Computed values

SrMn(CO<sub>3</sub>)<sub>2</sub> (space group R-3c) by r²SCAN+U -> largest atomic moment 4.29 μB, magnetisation 0.00 T, lead of parallel spins over the best other order -4 meV per magnetic atom
AlAsO<sub>4</sub> (space group I4<sub>1</sub>md) by r2SCAN meta-GGA -> density 5.12 g/cm³, energy above competing phases 22 meV/atom, cohesive energy 5.12 eV/atom; vs lab value: AlAsO4 (trigonal, P3121): density = 3.25 g/cm³ (298 K)
LiB<sub>12</sub> (space group R-3m) by r2SCAN meta-GGA -> net moment 0.00 μB/atom
Ti5ZnB3N2 (space group Cmcm) by r2SCAN meta-GGA -> shear modulus 167 GPa, Young's modulus 396 GPa
Mg2GeS4 (space group Imma) by r²SCAN+rVV10, without spin-orbit coupling, over all directions -> mean electron mass 0.44 m_e
MnNi<sub>4</sub>Al<sub>2</sub>Si (space group R-3m) by r2SCAN meta-GGA -> shear modulus 69 GPa, Young's modulus 184 GPa
Ag2AuRhS4 (space group Pbam), temperature: 300 by Boltzmann equation in PET-MAD, on a structure that the potential relaxed and DFT didn't -> share of the lattice thermal conductivity that is tunnelling between modes at 300 K by the Boltzmann equation in a learned potential 1.77 %, share of the heat-carrying phonons' scattering that is by four-phonon collisions at 300 K by the Boltzmann equation in a learned potential 11.8 %, free path beyond which half of the heat is carried at 300 K by the Boltzmann equation in a learned potential 23.9 nm, lattice thermal conductivity along a at 300 K by the Boltzmann equation in a learned potential 4.50 W/(m K), lattice thermal conductivity along b at 300 K by the Boltzmann equation in a learned potential 2.73 W/(m K), lattice thermal conductivity along c at 300 K by the Boltzmann equation in a learned potential 10.86 W/(m K)
MgFeAlO4 (space group Imma), temperature: 300 by r²SCAN+U -> share of the heat-carrying phonons' scattering that is by four-phonon collisions at 300 K by the Boltzmann equation in r2SCAN+U 2.6 %, free path beyond which half of the heat is carried at 300 K by the Boltzmann equation in r2SCAN+U 92.7 nm
(101) Tm<sub>2</sub>BiO<sub>2</sub> surface (space group I4/mmm) by r2SCAN meta-GGA -> work function 4.02 eV
Li<sub>2</sub>Mn<sub>2</sub>GeAs (space group P4mm) by r2SCAN meta-GGA -> net moment 0.00 μB/atom
Ba<sub>2</sub>AuP (space group Fm-3m), temperature: 600, bands: hse06, carriers: electrons, doping: 19 by AMSET without the carriers' screening of phonons (r²SCAN's bands fitted to HSE06's, with spin-orbit coupling) -> mobility of electrons at 600 K by AMSET 128 cm²/(V s), mobility of electrons at 600 K by AMSET along the second-best axis 128 cm²/(V s), share of polar phonons in the pure crystal's scattering of electrons at 600 K 96 %, rate at which polar phonons scatter electrons in the pure crystal at 600 K 70.8 per ps, mobility with 10¹⁹ electrons per cm³ at 600 K by AMSET 117 cm²/(V s), conductivity with 10¹⁹ electrons per cm³ at 600 K by AMSET 188 S/cm
Tl<sub>2</sub>NiMnO<sub>6</sub> (space group R3) by r²SCAN+U, without spin-orbit coupling, over all directions -> mean electron mass 0.34 m_e
In<sub>2</sub>GaAsSe<sub>3</sub> (space group P3m1) by HSE06+D3 -> volume 25.1 Å³/atom
CrNiAl<sub>2</sub> (space group P4/mmm) by r2SCAN meta-GGA -> density 5.18 g/cm³, energy above competing phases 40 meV/atom, cohesive energy 4.25 eV/atom, states at Fermi level 0.38 per eV per atom
ZrSnTe3 (space group R-3) by HSE06 hybrid DFT -> calculated band gap 0.45 eV
LiMgTi2VC2O3 (space group R3m) by r2SCAN meta-GGA -> volume 9.4 Å³/atom
Ag<sub>2</sub>MgGeTe<sub>4</sub> (space group Pmn2<sub>1</sub>), temperature: 900, bands: hse06, carriers: holes, doping: 19 by perturbation theory (r²SCAN) -> electronic permittivity, as AMSET was given it 8.9
Ag6SnBi (space group Pmm2) by r2SCAN meta-GGA -> volume 19.7 Å³/atom
ZnI (space group P6<sub>3</sub>/mmc) by HSE06+D3 -> energy of formation -0.37 eV/atom
Na<sub>4</sub>GaVO<sub>4</sub> (space group R-3m) by r²SCAN, from the optical spectrum -> plasma energy of the free electrons 3.11 eV
(OF<sub>2</sub>)(PF<sub>5</sub>) (space group Pm) by r²SCAN+rVV10 -> energy of formation -1.88 eV/atom
Sc2Hf2C3Cl2 (space group P-3m1), gap: HSE06, wavelength: 193, period: 100, width: 30, height: 150 by r²SCAN, with independent particles -> film's refractive index n at 193 nm 2.15, film's extinction coefficient k at 193 nm 1.39
CdIn<sub>2</sub>SiN<sub>4</sub> (space group Pmn2<sub>1</sub>) by r2SCAN meta-GGA -> bulk modulus 161 GPa
Co3Ni4CuSi16 (space group R-3m), spin-orbit: if heavy by r2SCAN meta-GGA -> resistivity at 300 K of a square wire 8 nm wide in r2SCAN, with any correction for spin-orbit coupling 32.8 μΩ cm